Formula; Symmetry; System; Functional; Remark; Result
diamond cubic Si; Fd-3m; substitutional Co atom (Co_Si), defect charge -1, concentration 1e20 cm⁻³, carrier-phonon scattering not included; r²SCAN + T-matrix and Boltzmann transport; "this method missed its lab check on dopants that give free carriers; rough, as its electronic state depends on the k-points; its structure depends on the supercell's size"; "average phonon-defect scattering rate at 1 THz due to force-constant changes only 1.3 ns⁻¹; average phonon-defect scattering rate at 1.5 THz due to force-constant changes only 10 ns⁻¹; average phonon-defect scattering rate at 2 THz due to force-constant changes only 81 ns⁻¹; average phonon-defect scattering rate at 3 THz due to force-constant changes only 200 ns⁻¹; average phonon-defect scattering rate at 4 THz due to force-constant changes only 100 ns⁻¹; average phonon-defect scattering rate at 6 THz due to force-constant changes only 83 ns⁻¹"
GaInZnO4; R3m; Er-for-Zn substitution (Er_Zn), ordered model, q = +1, n_def = 1×10²⁰ cm⁻³, without phonon-carrier scattering; r²SCAN + T-matrix and Boltzmann transport; "this method missed its lab check on dopants that give free carriers; the defect's scattering is probably a little low; the real, disordered material conducts heat much less well"; "average phonon-defect scattering rate at 0.5 THz due to force-constant changes only 0.026 ns⁻¹; average phonon-defect scattering rate at 1 THz due to force-constant changes only 0.34 ns⁻¹; average phonon-defect scattering rate at 1.5 THz due to force-constant changes only 2.5 ns⁻¹; average phonon-defect scattering rate at 2 THz due to force-constant changes only 6.2 ns⁻¹; average phonon-defect scattering rate at 3 THz due to force-constant changes only 46 ns⁻¹; average phonon-defect scattering rate at 4 THz due to force-constant changes only 15 ns⁻¹"
cubic InP; F-43m; As-for-In substitution (As_In), neutral, defect concentration 1 × 10²⁰ cm⁻³; r²SCAN + T-matrix and Boltzmann transport; this method missed its lab check; "average phonon-defect scattering rate at 0.5 THz due to force-constant changes only 0.76 ns⁻¹; average phonon-defect scattering rate at 1 THz due to force-constant changes only 27 ns⁻¹; average phonon-defect scattering rate at 1.5 THz due to force-constant changes only 150 ns⁻¹; average phonon-defect scattering rate at 2 THz due to force-constant changes only 46 ns⁻¹; average phonon-defect scattering rate at 3 THz due to force-constant changes only 15 ns⁻¹"
diamond (C); -; substitutional B atom (B_C), neutral charge state, 1 unpaired electron, defect concentration 1 × 10²⁰ cm⁻³; HSE06 (partly with r²SCAN force constants) + T-matrix and Boltzmann transport; "the same calculation in r2SCAN missed its lab check; leaves out scattering by the defect's spin or reorientation; the change in the bonds probably reaches beyond the atoms calculated; rough, as its electronic state depends on the k-points; the force constants are rough"; "average phonon-defect scattering rate at 4 THz due to force-constant changes only 0.18 ns⁻¹; average phonon-defect scattering rate at 6 THz due to force-constant changes only 0.81 ns⁻¹; average phonon-defect scattering rate at 8 THz due to force-constant changes only 2.4 ns⁻¹; average phonon-defect scattering rate at 12 THz due to force-constant changes only 11 ns⁻¹; average phonon-defect scattering rate at 16 THz due to force-constant changes only 56 ns⁻¹; average phonon-defect scattering rate at 24 THz due to force-constant changes only 57 ns⁻¹"
alpha-Al2O3; R-3c; Mn-for-Al substitution (Mn_Al), charge state -1, 5 unpaired electrons, free-carrier scattering neglected, defect concentration 1 × 10²⁰ cm⁻³; HSE06 (partly with r²SCAN force constants) + T-matrix and Boltzmann transport; "the same calculation in r2SCAN missed its lab check on dopants that give free carriers; the defect's scattering is probably a little low; leaves out scattering by the defect's spin or reorientation"; "average phonon-defect scattering rate at 2 THz due to force-constant changes only 0.19 ns⁻¹; average phonon-defect scattering rate at 3 THz due to force-constant changes only 0.99 ns⁻¹; average phonon-defect scattering rate at 4 THz due to force-constant changes only 3.5 ns⁻¹; average phonon-defect scattering rate at 6 THz due to force-constant changes only 41 ns⁻¹; average phonon-defect scattering rate at 8 THz due to force-constant changes only 83 ns⁻¹; average phonon-defect scattering rate at 12 THz due to force-constant changes only 110 ns⁻¹"
wurtzite AlN; P63mc; As-for-N substitution (As_N), neutral, defect concentration 1 × 10²⁰ cm⁻³; HSE06 (partly with r²SCAN force constants) + T-matrix and Boltzmann transport; the same calculation in r2SCAN missed its lab check; "average phonon-defect scattering rate at 2 THz due to force-constant changes only 0.31 ns⁻¹; average phonon-defect scattering rate at 3 THz due to force-constant changes only 2.0 ns⁻¹; average phonon-defect scattering rate at 4 THz due to force-constant changes only 9.0 ns⁻¹; average phonon-defect scattering rate at 6 THz due to force-constant changes only 150 ns⁻¹; average phonon-defect scattering rate at 8 THz due to force-constant changes only 110 ns⁻¹; average phonon-defect scattering rate at 12 THz due to force-constant changes only 85 ns⁻¹"
MgO; Fm-3m; Ag on Mg's site, charge -1, no free-carrier scattering, 1e20 defects/cm³; HSE06 (partly with r²SCAN force constants) + T-matrix and Boltzmann transport; "the same calculation in r2SCAN missed its lab check on dopants that give free carriers; the defect's scattering is probably a little low"; "average phonon-defect scattering rate at 2 THz due to force-constant changes only 0.25 ns⁻¹; average phonon-defect scattering rate at 3 THz due to force-constant changes only 1.3 ns⁻¹; average phonon-defect scattering rate at 4 THz due to force-constant changes only 4.9 ns⁻¹; average phonon-defect scattering rate at 6 THz due to force-constant changes only 93 ns⁻¹; average phonon-defect scattering rate at 8 THz due to force-constant changes only 110 ns⁻¹; average phonon-defect scattering rate at 12 THz due to force-constant changes only 170 ns⁻¹"
B3 AlP; -; Ge-for-Al substitution (Ge_Al), defect charge +1, concentration 1e20 cm⁻³, carrier-phonon scattering not included; HSE06 (partly with r²SCAN force constants) + T-matrix and Boltzmann transport; "the same calculation in r2SCAN missed its lab check on dopants that give free carriers; the defect's scattering is probably a little low"; "average phonon-defect scattering rate at 1 THz due to force-constant changes only 0.0084 ns⁻¹; average phonon-defect scattering rate at 1.5 THz due to force-constant changes only 0.050 ns⁻¹; average phonon-defect scattering rate at 2 THz due to force-constant changes only 0.18 ns⁻¹; average phonon-defect scattering rate at 3 THz due to force-constant changes only 1.9 ns⁻¹; average phonon-defect scattering rate at 4 THz due to force-constant changes only 11 ns⁻¹; average phonon-defect scattering rate at 6 THz due to force-constant changes only 18 ns⁻¹"
beta-SiC; -; Al interstitial (Al_i), defect charge +3, concentration 1e20 cm⁻³, carrier-phonon scattering not included; PBEsol (partly with r²SCAN force constants) + T-matrix and Boltzmann transport; "the same calculation in r2SCAN missed its lab check on dopants that give free carriers; the defect's scattering is probably a little low"; "average phonon-defect scattering rate at 2 THz due to force-constant changes only 0.082 ns⁻¹; average phonon-defect scattering rate at 3 THz due to force-constant changes only 0.50 ns⁻¹; average phonon-defect scattering rate at 4 THz due to force-constant changes only 1.9 ns⁻¹; average phonon-defect scattering rate at 6 THz due to force-constant changes only 13 ns⁻¹; average phonon-defect scattering rate at 8 THz due to force-constant changes only 98 ns⁻¹; average phonon-defect scattering rate at 12 THz due to force-constant changes only 200 ns⁻¹"
zinc-blende BP; -; Be-for-B substitution (Be_B), defect charge -1, concentration 1e20 cm⁻³, carrier-phonon scattering not included; PBEsol (partly with r²SCAN force constants) + T-matrix and Boltzmann transport; the same calculation in r2SCAN missed its lab check on dopants that give free carriers; "average phonon-defect scattering rate at 1.5 THz due to force-constant changes only 0.018 ns⁻¹; average phonon-defect scattering rate at 2 THz due to force-constant changes only 0.056 ns⁻¹; average phonon-defect scattering rate at 3 THz due to force-constant changes only 0.30 ns⁻¹; average phonon-defect scattering rate at 4 THz due to force-constant changes only 1.1 ns⁻¹; average phonon-defect scattering rate at 6 THz due to force-constant changes only 16 ns⁻¹; average phonon-defect scattering rate at 8 THz due to force-constant changes only 60 ns⁻¹"
B3 AlAs; -; Li-for-Al substitution (Li_Al), defect charge -2, concentration 1e20 cm⁻³, carrier-phonon scattering not included; PBEsol (partly with r²SCAN force constants) + T-matrix and Boltzmann transport; "the same calculation in r2SCAN missed its lab check on dopants that give free carriers; the defect's scattering is probably a little low; the change in the bonds probably reaches beyond the atoms calculated"; "average phonon-defect scattering rate at 0.5 THz due to force-constant changes only 0.038 ns⁻¹; average phonon-defect scattering rate at 1 THz due to force-constant changes only 0.77 ns⁻¹; average phonon-defect scattering rate at 1.5 THz due to force-constant changes only 8.5 ns⁻¹; average phonon-defect scattering rate at 2 THz due to force-constant changes only 120 ns⁻¹; average phonon-defect scattering rate at 3 THz due to force-constant changes only 63 ns⁻¹; average phonon-defect scattering rate at 4 THz due to force-constant changes only 71 ns⁻¹"
corundum-type Ga2O3; -; Ta-for-Ga substitution (Ta_Ga), defect charge +2, concentration 1e20 cm⁻³, carrier-phonon scattering not included; PBEsol (partly with r²SCAN force constants) + T-matrix and Boltzmann transport; "the same calculation in r2SCAN missed its lab check on dopants that give free carriers; the defect's scattering is probably a little low"; "average phonon-defect scattering rate at 1.5 THz due to force-constant changes only 1.5 ns⁻¹; average phonon-defect scattering rate at 2 THz due to force-constant changes only 6.2 ns⁻¹; average phonon-defect scattering rate at 3 THz due to force-constant changes only 78 ns⁻¹; average phonon-defect scattering rate at 4 THz due to force-constant changes only 81 ns⁻¹; average phonon-defect scattering rate at 6 THz due to force-constant changes only 78 ns⁻¹; average phonon-defect scattering rate at 8 THz due to force-constant changes only 130 ns⁻¹"
cubic InAs; F-43m; Ge-for-In substitution (Ge_In), defect charge +1, concentration 1e20 cm⁻³, carrier-phonon scattering not included; r²SCAN + T-matrix and Boltzmann transport; "this method missed its lab check on dopants that give free carriers; the defect's scattering is probably a little low; the host's gap nearly or wholly closes in this functional"; "average phonon-defect scattering rate at 0.5 THz due to force-constant changes only 0.018 ns⁻¹; average phonon-defect scattering rate at 1 THz due to force-constant changes only 0.68 ns⁻¹; average phonon-defect scattering rate at 1.5 THz due to force-constant changes only 17 ns⁻¹; average phonon-defect scattering rate at 2 THz due to force-constant changes only 37 ns⁻¹"
zinc-blende GeSi; F-43m; Mg-for-Si substitution (Mg_Si), ordered model, q = -2, n_def = 1×10²⁰ cm⁻³, without phonon-carrier scattering; HSE06 (partly with r²SCAN force constants) + T-matrix and Boltzmann transport; "the same calculation in r2SCAN missed its lab check on dopants that give free carriers; the change in the bonds probably reaches beyond the atoms calculated; the real, disordered material conducts heat much less well"; "average phonon-defect scattering rate at 0.5 THz due to force-constant changes only 0.028 ns⁻¹; average phonon-defect scattering rate at 1 THz due to force-constant changes only 0.51 ns⁻¹; average phonon-defect scattering rate at 1.5 THz due to force-constant changes only 3.6 ns⁻¹; average phonon-defect scattering rate at 2 THz due to force-constant changes only 37 ns⁻¹; average phonon-defect scattering rate at 3 THz due to force-constant changes only 130 ns⁻¹; average phonon-defect scattering rate at 4 THz due to force-constant changes only 75 ns⁻¹"
monoclinic HfO2; P21/c; N on O's site, threefold O site, charge -1, no free-carrier scattering, 1e20 defects/cm³; r²SCAN + T-matrix and Boltzmann transport; "this method missed its lab check on dopants that give free carriers; the defect's scattering is probably a little low; the host's anharmonic force constants fit less well than usual"; "average phonon-defect scattering rate at 1.5 THz due to force-constant changes only 0.21 ns⁻¹; average phonon-defect scattering rate at 2 THz due to force-constant changes only 0.84 ns⁻¹; average phonon-defect scattering rate at 3 THz due to force-constant changes only 10 ns⁻¹; average phonon-defect scattering rate at 4 THz due to force-constant changes only 15 ns⁻¹; average phonon-defect scattering rate at 6 THz due to force-constant changes only 14 ns⁻¹; average phonon-defect scattering rate at 8 THz due to force-constant changes only 21 ns⁻¹"
diamond-cubic Ge; -; Mg interstitial (Mg_i), defect charge +2, concentration 1e20 cm⁻³, carrier-phonon scattering not included; PBEsol (partly with r²SCAN force constants) + T-matrix and Boltzmann transport; "the same calculation in r2SCAN missed its lab check on dopants that give free carriers; the host's gap nearly or wholly closes in this functional"; "average phonon-defect scattering rate at 0.5 THz due to force-constant changes only 0.0032 ns⁻¹; average phonon-defect scattering rate at 1 THz due to force-constant changes only 0.079 ns⁻¹; average phonon-defect scattering rate at 1.5 THz due to force-constant changes only 1.3 ns⁻¹; average phonon-defect scattering rate at 2 THz due to force-constant changes only 18 ns⁻¹; average phonon-defect scattering rate at 3 THz due to force-constant changes only 47 ns⁻¹; average phonon-defect scattering rate at 4 THz due to force-constant changes only 59 ns⁻¹"
wurtzite InN; -; P-for-In substitution (P_In), defect charge +2, concentration 1e20 cm⁻³, carrier-phonon scattering not included; PBEsol (partly with r²SCAN force constants) + T-matrix and Boltzmann transport; "the same calculation in r2SCAN missed its lab check on dopants that give free carriers; the defect's scattering is probably a little low; the host's gap nearly or wholly closes in this functional"; "average phonon-defect scattering rate at 0.5 THz due to force-constant changes only 0.0061 ns⁻¹; average phonon-defect scattering rate at 1 THz due to force-constant changes only 0.13 ns⁻¹; average phonon-defect scattering rate at 1.5 THz due to force-constant changes only 1.1 ns⁻¹; average phonon-defect scattering rate at 2 THz due to force-constant changes only 6.4 ns⁻¹; average phonon-defect scattering rate at 3 THz due to force-constant changes only 53 ns⁻¹; average phonon-defect scattering rate at 4 THz due to force-constant changes only 68 ns⁻¹"
rutile SnO2; P42/mnm; Fe interstitial (Fe_i), charge state +3, 5 unpaired electrons, free-carrier scattering neglected, defect concentration 1 × 10²⁰ cm⁻³; HSE06 (partly with r²SCAN force constants) + T-matrix and Boltzmann transport; "the same calculation in r2SCAN missed its lab check on dopants that give free carriers; the defect's scattering is probably a little low; leaves out scattering by the defect's spin or reorientation"; "average phonon-defect scattering rate at 1.5 THz due to force-constant changes only 5.6 ns⁻¹; average phonon-defect scattering rate at 2 THz due to force-constant changes only 24 ns⁻¹; average phonon-defect scattering rate at 3 THz due to force-constant changes only 150 ns⁻¹; average phonon-defect scattering rate at 4 THz due to force-constant changes only 140 ns⁻¹; average phonon-defect scattering rate at 6 THz due to force-constant changes only 140 ns⁻¹; average phonon-defect scattering rate at 8 THz due to force-constant changes only 160 ns⁻¹"
BN; F-43m; Cl-for-N substitution (Cl_N), charge state +1, 1 unpaired electron, free-carrier scattering neglected, defect concentration 1 × 10²⁰ cm⁻³; PBEsol (partly with r²SCAN force constants) + T-matrix and Boltzmann transport; "the same calculation in r2SCAN missed its lab check on dopants that give free carriers; the defect's scattering is probably a little low; leaves out scattering by the defect's spin or reorientation; rough, as a distortion around the defect is nearly unstable; rough, as it relaxed to another structure than r2SCAN's; that move may be an artifact of one k-point"; "average phonon-defect scattering rate at 3 THz due to force-constant changes only 6.4 ns⁻¹; average phonon-defect scattering rate at 4 THz due to force-constant changes only 410 ns⁻¹; average phonon-defect scattering rate at 6 THz due to force-constant changes only 28 ns⁻¹; average phonon-defect scattering rate at 8 THz due to force-constant changes only 17 ns⁻¹; average phonon-defect scattering rate at 12 THz due to force-constant changes only 55 ns⁻¹; average phonon-defect scattering rate at 16 THz due to force-constant changes only 110 ns⁻¹"
hexagonal GaN; -; Sb-for-Ga substitution (Sb_Ga), neutral, defect concentration 1 × 10²⁰ cm⁻³; r²SCAN + T-matrix and Boltzmann transport; this method missed its lab check; "average phonon-defect scattering rate at 1 THz due to force-constant changes only 0.23 ns⁻¹; average phonon-defect scattering rate at 1.5 THz due to force-constant changes only 1.5 ns⁻¹; average phonon-defect scattering rate at 2 THz due to force-constant changes only 7.6 ns⁻¹; average phonon-defect scattering rate at 3 THz due to force-constant changes only 140 ns⁻¹; average phonon-defect scattering rate at 4 THz due to force-constant changes only 80 ns⁻¹; average phonon-defect scattering rate at 6 THz due to force-constant changes only 51 ns⁻¹"
ZB GaAs; -; Pb-for-Ga substitution (Pb_Ga), defect charge +1, concentration 1e20 cm⁻³, carrier-phonon scattering not included; r²SCAN + T-matrix and Boltzmann transport; "this method missed its lab check on dopants that give free carriers; the defect's scattering is probably a little low"; "average phonon-defect scattering rate at 0.5 THz due to force-constant changes only 0.0042 ns⁻¹; average phonon-defect scattering rate at 1 THz due to force-constant changes only 0.096 ns⁻¹; average phonon-defect scattering rate at 1.5 THz due to force-constant changes only 0.98 ns⁻¹; average phonon-defect scattering rate at 2 THz due to force-constant changes only 20 ns⁻¹; average phonon-defect scattering rate at 3 THz due to force-constant changes only 14 ns⁻¹; average phonon-defect scattering rate at 4 THz due to force-constant changes only 0.43 ns⁻¹"
zincite (ZnO); -; La-for-Zn substitution (La_Zn), defect charge +1, concentration 1e20 cm⁻³, carrier-phonon scattering not included; HSE06 (partly with r²SCAN force constants) + T-matrix and Boltzmann transport; "the same calculation in r2SCAN missed its lab check on dopants that give free carriers; the defect's scattering is probably a little low"; "average phonon-defect scattering rate at 1.5 THz due to force-constant changes only 16 ns⁻¹; average phonon-defect scattering rate at 2 THz due to force-constant changes only 88 ns⁻¹; average phonon-defect scattering rate at 3 THz due to force-constant changes only 57 ns⁻¹; average phonon-defect scattering rate at 4 THz due to force-constant changes only 39 ns⁻¹"
bixbyite In2O3; Ia-3; Mg on In's site, C2-symmetric In site, charge -1, no free-carrier scattering, 1e20 defects/cm³; PBEsol (partly with r²SCAN force constants) + T-matrix and Boltzmann transport; "the same calculation in r2SCAN missed its lab check on dopants that give free carriers; the defect's scattering is probably a little low"; "average phonon-defect scattering rate at 0.5 THz due to force-constant changes only 0.0033 ns⁻¹; average phonon-defect scattering rate at 1 THz due to force-constant changes only 0.057 ns⁻¹; average phonon-defect scattering rate at 1.5 THz due to force-constant changes only 0.33 ns⁻¹; average phonon-defect scattering rate at 2 THz due to force-constant changes only 1.2 ns⁻¹; average phonon-defect scattering rate at 3 THz due to force-constant changes only 12 ns⁻¹; average phonon-defect scattering rate at 4 THz due to force-constant changes only 37 ns⁻¹"
cubic BAs; F-43m; Ge-for-B substitution (Ge_B), defect charge +1, concentration 1e20 cm⁻³, carrier-phonon scattering not included; HSE06 (partly with r²SCAN force constants) + T-matrix and Boltzmann transport; "the same calculation in r2SCAN missed its lab check on dopants that give free carriers; from a small supercell, whose images affect the defect strongly"; "average phonon-defect scattering rate at 1.5 THz due to force-constant changes only 0.049 ns⁻¹; average phonon-defect scattering rate at 2 THz due to force-constant changes only 0.17 ns⁻¹; average phonon-defect scattering rate at 3 THz due to force-constant changes only 1.3 ns⁻¹; average phonon-defect scattering rate at 4 THz due to force-constant changes only 14 ns⁻¹; average phonon-defect scattering rate at 6 THz due to force-constant changes only 42 ns⁻¹; average phonon-defect scattering rate at 8 THz due to force-constant changes only 14 ns⁻¹"